Calculations on a surface In atom (bonded to 5 O, and to O of the adsorbate; 1.1 Å below the adsorbate-free surface's top heavy atom) beside intact adsorbed MoO2Cl2 on bare (111) slab of bixbyite-phase In₂O₃ (adsorbed at a surface density of 0.56 × 10¹⁴ per cm²) with r²SCAN ΔSCF on r²SCAN+rVV10 geometries (remark: its lab check passed, but had no case like this; at best metastable, as a reacted form is lower) yield a XPS chemical shift of In 3d5/2 from the substrate component of 0.53 eV, an initial-state contribution to the In 3d5/2 core-level shift relative to the substrate peak of 0.47 eV and a final-state term of ΔEB(In 3d5/2) relative to the substrate peak of 0.06 eV. Calculations on an In atom (bonded to 3 Cl, and to Ir of the surface) of intact adsorbed InCl3 on bare Ir(111) (coverage 0.98 per nm²) with r²SCAN ΔSCF on r²SCAN+rVV10 geometries (remark: not checked against measurements; at best metastable, as a reacted form is lower) yield an EB(In 3d5/2) + Φ(adsorbate-free surface) − EB(In 3d5/2 of In bonded to 3 Cl in gas-phase InCl₃) of -3.65 eV, an indium 3d5/2 chemical shift (initial-state part, relative to indium bonded to 3 Cl in InCl₃ vapour, after adding the work function of the surface without adsorbates) of -0.90 eV and a final-state (FS) term of the In 3d5/2 CLS (ref. In bound to 3 Cl in InCl₃ gas, adsorbate-free surface WF added) of -2.75 eV.